Simulation summary

formula & space group & system & functional & d_min(Be–X) in bulk, X = any neighboring atom, charge state +2 [Å] & Löwdin partial charge of Be in the bulk for the +2 charge state [e] \\
\hline
GaN & P6_3mc, No. 186 & Be interstitial at an a-type TED, Burgers vector 1/3⟨11-20⟩, line along [0001], glide plane (1-100), core structure: 8 ring, one defect per 10.4 Å of line & DFT (r2SCAN) & 1.67 & 1.62 \\
InP & F-43m, No. 216 & Be_i at the 90° In-core Shockley partial, Burgers vector 1/6⟨112⟩, line along ⟨110⟩, glide plane (111), core structure: glide set, with the double-period reconstruction, one defect per 16.7 Å of line & DFT (r2SCAN) & 2.22 & 1.46 \\